Computed values

SCAN+rVV10 gives Ca₄S₃Se in Pm3̄m a volume of 24 Å³ per atom. DFT-HSE06 predicts that AlCuW in P4/nmm has a density of states within about 0.4 eV of the Fermi level of 0.258 states/eV per atom. vdW-DF2 gives Ge₃La₂S₆ in R3m a density of states within about 0.4 eV of the Fermi level of 0.288 states/eV per atom. DFT-PBEsol predicts that ZnPbF6 in R-3 has a lowest optical phonon at the zone centre (negative if imaginary) of 108.0 cm⁻¹. DFT-r2SCAN gives Cs3TeO4H in P-43m a computed smallest direct gap of 1.401 eV. DFT-HSE06 predicts that AlGaB₂N₄ in R3m (+1% isotropic strain within the (0001) plane) has a computed band gap of 4.1 eV. DFT-r2SCAN gives CuIr₂Hf₃ in P4/mmm a volume of 17 Å³ per atom. RS-DDH+SOC gives HgMg₃Te₄ in P4̄3m (at 8 GPa) a computed smallest direct gap of 2.144 eV.